First-principles data

When Cl on O's site next to Sc on Zr's site in monoclinic ZrO2 (P21/c) (charge -1, spin 1/2, on the O site with 3 Zr at a mean 2.09 Å, about C1 symmetry, nucleus: Cl with 1 Sc at 2.40 Å, 2 Zr at 2.44 to 2.56 Å and 3 O at 2.69 to 2.74 Å, part of the defect, 2.44 Å from the atom with the most spin) is calculated with PBEsol on HSE06 geometries, the eQV_zz/h for ³⁵Cl is 9.75 MHz and the Voronoi atomic spin population ρ is 0.012 electrons.
When the N_C-Cl_C associate in 4H-silicon carbide (4H polytype, charge -1, spin 1/2, on the hexagonal site of C and the hexagonal site of C, about C1 symmetry, nucleus: Cl with 2 Si at 2.14 to 2.43 Å, part of the defect, 2.43 Å from the atom with the most spin) is calculated with PBEsol on HSE06 geometries, the eQV_zz/h for ³⁵Cl is -21.5 MHz and the Voronoi atomic spin population ρ is 0.018 electrons.
We ran r2SCAN on HSE06 geometries on the Zn_Al-Cl_O associate in alpha-alumina (No. 167) (charge +1, spin 1/2, about C1 symmetry, nucleus: Cl with 3 Al at 2.14 to 2.25 Å and 1 Zn at 2.41 Å, part of the defect, 2.7 Å from the atom with the most spin) (remark: the sign means little, as η is near 1) and found that its eQV_zz/h for ³⁵Cl is 12.2 MHz.